Calculated properties

reaction in which (H3C)2(H3SiO)Si–CF3 eliminates CF2
functional: CCSD(T) at the basis limit
energy barrier: 1.540 eV
reaction energy: 0.591 eV

the reaction of HF and H2O with F3Si-OSiF3
functional: OrbMol (a learned potential, on PBE0 structures)
energy barrier: 0.176 eV
reaction energy: -0.178 eV